Task: estimate the DFT (PBEsol) result for As2CaIn2 (R-3m, No. 166).
Answer: volume 26 Å3/atom

Task: estimate the LAK result for CdCu3Y2 (P4mm, No. 99).
Answer: density of states N(E) averaged over approximately E_F ± 0.2 eV 0.258 states/eV per atom

Q: What does PET-OMat-S (machine-learned potential) give for GaSc3 (I4/mmm, No. 139)?
A: The heat of formation is -0.3 eV atom⁻¹.

Task: estimate the hybrid DFT (HSE06) result for As4MgNa2Rb2Zn3 (Fmm2, No. 42) (under 4.5 GPa).
Answer: lowest optical phonon frequency at Γ (imaginary shown as negative) 81.70 cm⁻¹

Task: estimate the r²SCAN+rVV10 result for HgRbS2Tl (P2/c, No. 13) (remark: doubtful).
Answer: directional harmonic mean hole mass ⟨1/m_h*⟩⁻¹ 0.844 m0

Task: estimate the DFT (PBEsol) result for AgBiF4 (P4/mmm, No. 123).
Answer: lowest optical phonon frequency at Γ (imaginary shown as negative) 68.20 cm⁻¹, mean high-frequency relative permittivity 3.444, directionally averaged long-wavelength refractive index 1.856 and birefringence (n_e − n_o) -0.052

Task: estimate the optB86b-vdW result for AuCoIn3 (P3m1, No. 156) (under 3 GPa).
Answer: calculated bandgap 0.0 eV

Q: What does optB86b-vdW give for AsLa2Ni2P (Amm2, No. 38)?
A: The density of states N(E) averaged over approximately E_F ± 0.4 eV is 0.559 states/eV per atom.

Task: estimate the SOGGA result for Al4As2PSb (R3m, No. 160) (remark: doubtful: the gap is so narrow that the bands may be inverted).
Answer: effective mass of electrons 0.32 m0

Q: What does DFT (r2SCAN) give for CuHfPt2 (I4/mmm, No. 139)?
A: The ρ(300 K) is 9 μΩ cm.

Q: What does PET-MAD-S 1.6 (machine-learned potential) give for Cs2AgF5 (P4/mmm)?
A: The volume is 22 Å3/atom.

Task: estimate the DFT (PBEsol) result for AlCuTi (Imma, No. 74).
Answer: K_0 135 GPa

Task: estimate the DFT (r2SCAN) result for PdCu2 (C2/m) (at 4 GPa).
Answer: longest Pd bond length in the first coordination shell 2.742 angstrom and dilatation ΔV/V -2.203 %

Q: What does hybrid DFT (HSE06) give for HfZnNi (I4mm)?
A: The calculated bandgap is 0.0 eV.

Q: What does PET-OMat-S+D3(BJ) (machine-learned potential) give for ordered Cs0.25Rb0.75Br2 (Cm, No. 8)?
A: The K_0 is 11 GPa.

Task: estimate the mBEEF result for F8In2Ta (C2/m, No. 12) (remark: doubtful: it includes the strain energy of another functional's geometry).
Answer: heat of formation -2.8 eV atom⁻¹